Calculated properties

Sc4InN5 in Immm, #71, +1.6% biaxial strain in the (010) plane | PBE | cell parameter a 3.274 Å | b-axis length 4.499 Å | c-axis lattice parameter 16.30 Å | density ρ 5.045 g/cm^3 | average nearest-neighbor distance ⟨dNN⟩ 2.246 Å | d_min(Sc–first shell) 2.240 Å
SnGeSiN4 in Cm, #8 | PET-OMAD-S (machine-learned potential) (remark: without LO-TO splitting) | top zone-centre optical mode 821 1/cm
Ge2N2O in Cmc21, +2.4% uniaxial strain along [001], other dimensions held | PET-OMat-S (machine-learned potential) | energy relative to the unstrained structure 5.878 meV per atom | uniaxial tensile stress (negative in compression) 5.403 GPa
GaAl3AsSb3 in Cm, #8 | PBE | harmonic mean of the directional hole effective masses 0.104 m_0
MnS (manganese monosulfide) in R-3m, #166 | PBE0 | calculated Eg 3.6 eV
Sr2HfTiO6 in I4/m, #87 | PBEsol | volume per atom 13 A^3/atom
Ni3Co3Al2 in P-6m2, #187, on the lattice of Ir3Co3Al2 | revPBE | calculated Eg 0.0 eV
BiVO4 (bismuth orthovanadate) in P-4m2, #115 | r2SCAN | D(EF) 0.150 states/eV per atom